Computed values

[SG4] TiPtCu (space group P4/nmm): N(E) within ~0.2 eV of EF = 0.413 states/eV per atom